Calculated properties

We ran r2SCAN-D4//ωB97X-D3(BJ) on the gas-phase dissociative ionization e⁻ + SiMeEt → SiMe⁺ + C2H5 + 2 e⁻ (remark: not checked against measurements) and found that its thermodynamic threshold (T = 0 K) is 9.88 eV.

We ran ωB97M-V//ωB97X-D3(BJ) on the gas-phase dissociative ionization e⁻ + RhMeF2 → RhMeF⁺ + F + 2 e⁻ (remark: not checked against measurements) and found that its thermodynamic threshold (T = 0 K) is 12.89 eV.

When the gas-phase dissociative electron attachment e⁻ + ZnCl(StBu) → ZnCl + StBu⁻ is calculated with B2GP-PLYP-D3(BJ)//ωB97X-D3(BJ) (remark: not checked against measurements), the thermodynamic threshold (T = 0 K) is 1.41 eV.

We ran ωB97M-V//ωB97X-D3(BJ) on dissociative electron capture by gaseous HfCl$_{4}$(AsH$_{3}$) to form the HfCl$_{4}$⁻ anion and neutral AsH$_{3}$ (remark: not checked against measurements) and found that its thermodynamic threshold (T = 0 K) is -0.90 eV.

When the dissociation of an isolated SiH(OH) molecule into Si(OH) and H⁻ upon capture of a free electron is calculated with r2SCAN-D4//ωB97X-D3(BJ) (remark: not checked against measurements), the thermodynamic threshold (T = 0 K) is 2.33 eV.

When the gas-phase dissociative ionization e⁻ + MeNH2 → CH3 + NH2⁺ + 2 e⁻ (parent molecule: methylamine) is calculated with ωB97M-V//ωB97X-D3(BJ), the thermodynamic threshold (T = 0 K) is 14.69 eV.

When the H-loss channel forming Sn(NH$_{2}$)⁻ in DEA to gaseous SnH(NH$_{2}$) is calculated with B2GP-PLYP-D3(BJ)//ωB97X-D3(BJ) (remark: not checked against measurements), the thermodynamic threshold (T = 0 K) is 2.10 eV.

When the gas-phase dissociative electron attachment e⁻ + HO2 → O2⁻ + H (parent molecule: hydroperoxyl radical) is calculated with ωB97M-V//ωB97X-D3(BJ) (remark: not checked against measurements), the thermodynamic threshold (T = 0 K) is 1.66 eV.

We ran PBE0-D3(BJ)//ωB97X-D3(BJ) on the gas-phase dissociative ionization e⁻ + RhOI2 → RhI2⁺ (rearranged) + O + 2 e⁻ (remark: not checked against measurements) and found that its thermodynamic threshold (T = 0 K) is 12.32 eV.

We ran ωB97M-V//ωB97X-D3(BJ) on the gas-phase dissociative electron attachment e⁻ + CoMe(CO)3 → Co(CO)3⁻ + CH3 (remark: not checked against measurements; far from the other functionals; the double hybrid and the other functionals disagree; a ground state's spin is unsure) and found that its thermodynamic threshold (T = 0 K) is 0.33 eV.

We ran CCSD(T)//ωB97X-D3(BJ) on the gas-phase dissociative ionization e⁻ + AlH2(OiPr) → AlH(OiPr)⁺ + H + 2 e⁻ (remark: not checked against measurements) and found that its thermodynamic threshold (T = 0 K) is 10.26 eV.

When the gas-phase dissociative electron attachment e⁻ + Cu(NH2)2 → Cu(NH2) + NH2⁻ is calculated with PBE0-D3(BJ)//ωB97X-D3(BJ) (remark: not checked against measurements; the double hybrid and the other functionals disagree), the thermodynamic threshold (T = 0 K) is 2.26 eV.

When the fragmentation of gaseous V(SH) into V⁻ and SH upon electron attachment is calculated with B2GP-PLYP-D3(BJ)//ωB97X-D3(BJ) (remark: not checked against measurements), the thermodynamic threshold (T = 0 K) is 2.65 eV.

When the reaction Nb(O)H3(g) + e⁻ → Nb(O)H2⁺(g, rearranged) + H⁻(g) + e⁻ is calculated with CCSD(T)//ωB97X-D3(BJ) (remark: not checked against measurements; some of this molecule's thresholds have a large triples correction; a ground state's spin is unsure), the thermodynamic threshold (T = 0 K) is 10.13 eV.

We ran ωB97M-V//ωB97X-D3(BJ) on the gas-phase ion-pair process e⁻ + CF$_{3}$OH → CF$_{3}$⁺ + OH⁻ + e⁻ (parent molecule: trifluoromethanol) (remark: not checked against measurements) and found that its thermodynamic threshold (T = 0 K) is 12.11 eV.

When the gas-phase ion-pair formation e⁻ + SnMe3(O2CH) → SnMe2(O2CH)⁺ + CH3⁻ + e⁻ is calculated with r2SCAN-D4//ωB97X-D3(BJ) (remark: not checked against measurements), the thermodynamic threshold (T = 0 K) is 9.03 eV.

We ran PBE0-D3(BJ)//ωB97X-D3(BJ) on the gas-phase DEA reaction e⁻ + CrI → Cr + I⁻ (remark: not checked against measurements) and found that its thermodynamic threshold (T = 0 K) is -0.37 eV.

We ran r2SCAN-D4//ωB97X-D3(BJ) on the Cl-loss channel forming GeCl$_{2}$(NCO)⁻ in DEA to gaseous GeCl$_{3}$(NCO) (remark: not checked against measurements) and found that its thermodynamic threshold (T = 0 K) is 0.01 eV.

We ran B2GP-PLYP-D3(BJ)//ωB97X-D3(BJ) on the gas-phase dissociative electron attachment e⁻ + ZnCl2(PH3) → ZnCl(PH3) + Cl⁻ (remark: not checked against measurements) and found that its thermodynamic threshold (T = 0 K) is 0.99 eV.

We ran B2GP-PLYP-D3(BJ)//ωB97X-D3(BJ) on the gas-phase dissociative ionization e⁻ + SnMe3(SiMe3) → SnMe3⁺ + SiMe3 + 2 e⁻ (remark: not checked against measurements) and found that its thermodynamic threshold (T = 0 K) is 9.27 eV.

When the gas-phase dissociative ionization e⁻ + ZnMe(OiPr) → ZnMe⁺ + OiPr + 2 e⁻ is calculated with CCSD(T)//ωB97X-D3(BJ) (remark: not checked against measurements), the thermodynamic threshold (T = 0 K) is 11.30 eV.

When the gas-phase dissociative ionization e⁻ + AsCl2(OEt) → AsCl2 + OEt⁺ (rearranged) + 2 e⁻ is calculated with CCSD(T)//ωB97X-D3(BJ) (remark: not checked against measurements), the thermodynamic threshold (T = 0 K) is 9.60 eV.

We ran B2GP-PLYP-D3(BJ)//ωB97X-D3(BJ) on the gas-phase dissociative ionization e⁻ + GaMe(OH2) → GaMe⁺ + H2O + 2 e⁻ (remark: not checked against measurements) and found that its thermodynamic threshold (T = 0 K) is 7.96 eV.

When the Cl-loss channel forming MoO⁻ in DEA to gaseous MoOCl is calculated with r2SCAN-D4//ωB97X-D3(BJ) (remark: not checked against measurements; a ground state's spin is unsure), the thermodynamic threshold (T = 0 K) is 3.84 eV.